Simulation summary

AlN(10-10) with one NH2 adsorbed at each top-layer Al site and one H at each top-layer N site, surface N atom (bonded to 2 H and Al, and to In of the adsorbate; accepting an H bond from N, donating 2 H bonds to N; 0.1 Å above the adsorbate-free surface's top heavy atom) beside intact adsorbed InMe3, adsorbed at a surface density of 1.08 × 10¹⁴ per cm²
functional: r2SCAN+rVV10
bond length N-H: 1.02 Å
bond length N-Al: 1.88 Å
bond length N-In (to the adsorbate): 2.38 Å
hydrogen-bond length from H to its acceptor (accepted from N): 2.40 Å
shortest hydrogen-bond length from H to its acceptor (donated to N): 2.33 Å

(0001)-oriented β-Si3N4 with surface concentrations of 6.0 × 10¹⁴ NH2/cm² and 6.0 × 10¹⁴ NH/cm², surface N atom (bonded to H and Si, and to Sb of the adsorbate; accepting an H bond from N, donating an H bond to N; level with the adsorbate-free surface's top heavy atom) beside the adsorbed product of the step N-H* + SbCl3 → N-SbCl2* + HCl, adsorbed at a surface density of 0.67 × 10¹⁴ per cm²
functional: r2SCAN+rVV10
remark: the product may have lower forms
bond length N-H: 1.02 Å
bond length N-Si: 1.73 Å
bond length N-Sb (to the adsorbate): 1.97 Å
hydrogen-bond length from H to its acceptor (accepted from N): 2.39 Å
hydrogen-bond length from H to its acceptor (donated to N): 2.09 Å